First-principles data

DFT (r2SCAN) predicts that interstitial O in a stack of monoclinic HfO2(010) between TiN(001) electrodes with 3.7 more O per nm² (6.7 Å from the electrode's outer plane at interface 1, in the monoclinic HfO2, 9.4×10¹³ per cm²) (remark: one site in one model; a lone defect's would differ; only one void was searched; not checked against measurements) has a formation energy at the electrode's Fermi level (against O2 molecules) of -0.97 eV.

DFT (r2SCAN) gives interstitial O in a stack of amorphous HfO2 and amorphous SiO2 between TiN(001) electrodes with 1.7 more O per nm² (9.4 Å from the electrode's outer plane at interface 1 (with the amorphous HfO2) and 2.8 Å from the boundary between the oxides, in the amorphous HfO2, 8.6×10¹³ per cm²) (remark: one site in one model; includes another atom's leaving its site; includes a wider rearrangement of the stack; only one void was searched; not checked against measurements) a formation energy at the electrode's Fermi level (against O2 molecules) of -6.20 eV.

hybrid DFT (HSE06) gives Ru on Hf's site in a stack of amorphous HfO2 between Ru(0001) electrodes (8.5 Å from the electrode's outer plane at interface 1, in the amorphous HfO2, at a site bonded to 7 O, 10.5×10¹³ per cm²) (remark: one site in one model; includes a wider rearrangement of the stack; includes a false magnetism of the electrode; far spins add noise; a hybrid's energy for a metal is a doubtful reference; not checked against measurements) a formation energy at the electrode's Fermi level (against hcp Ru and hcp Hf) of 7.00 eV.